DFT results

a Si vacancy near the interface of SiO2 on Si(111), 4.0 Å into the Si from interface 1, at a site bonded to 4 Si | DFT-HSE06 (remark: one site in one model; one charge is only metastable; a nearby site is lower; a lower state of another sort isn't counted; this method missed its lab check) | Et − Ev (+1/0), a-SiO2: 3.34 eV | EC − Et (+1/0, a-SiO2): 4.13 eV | E(-1/-2) − EV, with EV of Si: 1.15 eV | EC − Et (-1/-2, Si): -0.02 eV | Et − Ev (-1/-2), a-SiO2: 4.65 eV | EC − Et (-1/-2, a-SiO2): 2.83 eV
oxygen at an interstitial site near the junction of orthorhombic-phase Hf0.5Zr0.5O2(100) and amorphous SiO2, 0.1 Å into the orthorhombic Hf0.5Zr0.5O2 from interface 1, bonded to 2 Hf + 1 Zr at charge +1, bonded to 1 Hf + 1 Si + 1 Zr at charge -2 | DFT-HSE06 (remark: one site in one model; the defect moves or rebonds away from this site; this method missed its lab check) | Et − Ev (0/-2), a-SiO2: 2.71 eV | EC − Et (0/-2, a-SiO2): 4.76 eV
H_i near the a-SiO2/1L-MoS2 interface, 0.4 Å into monolayer MoS2 from interface 2, bonded to 1 O in charge state +1 and to 1 S in charge state -1 | HSE06+D3(BJ) (remark: one site in one model; a metastable level; this method missed its lab check) | Et − Ev (0/-1), a-SiO2: 4.66 eV | EC − Et (0/-1, a-SiO2): 2.81 eV
interstitial hydrogen near the interface of SiO2 with Si0.75Ge0.25(110) pseudomorphically strained to Si, 1.3 Å deep in the amorphous SiO2 measured from interface #1, number of bonds: 1 to O for charge +1 e, 1 to Si for charge -1 e | DFT-HSE06 (remark: one site in one model; a metastable level; its rebonding leaves an atom further out short of a bond; this method missed its lab check) | Et − Ev (0/-1), a-SiO2: 4.07 eV | EC − Et (0/-1, a-SiO2): 3.40 eV
Si vacancy near the SiO2/Si0.5Ge0.5(001) interface (Si0.5Ge0.5 strained to Si), in the Si0.5Ge0.5, 7.9 Å away from interface 1, site bonded to 2 germanium and 2 silicon atoms | DFT-HSE06 (remark: one site in one model; this method missed its lab check) | Et − Ev (-1/-2), a-SiO2: 4.47 eV | EC − Et (-1/-2, a-SiO2): 3.00 eV
N interstitial near the SiO2/Si3N4 interface, 1.2 Å deep in the amorphous SiO2 measured from interface #1, number of bonds: 1 to N for charge +3 e, 3 to Si for charge -3 e | DFT-HSE06 (remark: one site in one model; the defect moves or rebonds away from this site; its depth differs with its charge; this method missed its lab check) | Et − Ev (0/-1), a-SiO2: 3.90 eV | EC − Et (0/-1, a-SiO2): 3.57 eV